Task: estimate the r2SCAN+SOC result for a ruthenium substitutional on indium (Ru_In) in NaCl-type InSe (site fraction 1/16) (remark: doubtful).
Answer: ΔE_sub 0.86 eV

Task: estimate the DFT-HSE06 result for a gallium substitutional on boron (Ga_B) in trigonal YPt6B2 (No. 162) (site fraction 1/6).
Answer: ΔE_sub 1.54 eV

Q: What does optB88-vdW give for Pb substituting for Sn (3-fold site) in Sn3O4 (P21/c) (1 in 12) (remark: doubtful: it includes the strain energy of another functional's geometry)?
A: The ΔE_sub is 0.42 eV.

Task: estimate the r2SCAN+rVV10 result for a vanadium substitutional on copper in L10 AuCu (No. 123) (site fraction 1/16).
Answer: ΔE_sub 0.29 eV

Task: estimate the DFT-r2SCAN result for a copper substitutional on gold (Cu_Au) (site 1 of 2) in hexagonal AuAg2 (No. 189) (site fraction 1/9).
Answer: ΔE_sub 0.40 eV

Q: What does DFT-PBEsol give for Al substituting for In (4-fold site) in Au2CuIn2Sn (P-4m2) (1 in 8)?
A: The ΔE_sub is -0.39 eV.

Task: estimate the r2SCAN+SOC result for a mercury substitutional on cadmium (Hg_Cd) in orthorhombic Cd2GeAs4 (No. 62) (site fraction 1/8).
Answer: ΔE_sub 0.52 eV

Q: What does r2SCAN+rVV10 give for an aluminum substitutional on boron (Al_B) in orthorhombic CuBSSe (No. 24) (site fraction 1/10)?
A: The ΔE_sub is -1.66 eV.

Task: estimate the PET-OMat-S+D3(BJ) (machine-learned potential) result for a magnesium substitutional on scandium (Mg_Sc) (11-fold site) in trigonal Sc6WSb2 (No. 157) (site fraction 1/18).
Answer: ΔE_sub 0.85 eV

Task: estimate the DFT-HSE06 result for an antimony substitutional on tellurium (Sb_Te) in monoclinic Sn2SSe2Te (No. 12) (site fraction 1/4) (remark: doubtful: it includes the strain energy of another functional's geometry).
Answer: ΔE_sub 1.39 eV

Task: estimate the SevenNet-0 (machine-learned potential) result for a boron substitutional on carbon (B_C) (next to 2 Hf, 3 Ta and 1 V) in monoclinic HfTa4VC4 (No. 10) (site fraction 1/16).
Answer: ΔE_sub 0.64 eV

Task: estimate the DFT-HSE06 result for Pb substituting for Pd in PdNiGe (P4/nmm) (1 in 8).
Answer: ΔE_sub 3.99 eV

Task: estimate the DFT-HSE06 result for an antimony substitutional on bismuth (Sb_Bi) in tetragonal In2PBi (No. 122) (site fraction 1/8) (remark: doubtful: it includes the strain energy of another functional's geometry).
Answer: ΔE_sub -0.35 eV

Q: What does DFT-PBEsol give for Al substituting for Zn (site 1 of 2) in Cd4Zn2STe5 (P1) (1 in 6)?
A: The ΔE_sub is 0.83 eV.

Q: What does PET-OMat-S (machine-learned potential) give for Ag substituting for In (site 1 of 2) in Ti2In5 (P4/mbm) (1 in 20)?
A: The ΔE_sub is 0.26 eV.

Q: What does PET-OMAD-S (machine-learned potential) give for a platinum substitutional on rhodium (Pt_Rh) in cubic RhZn7 (No. 225) (site fraction 1/4)?
A: The ΔE_sub is 0.01 eV.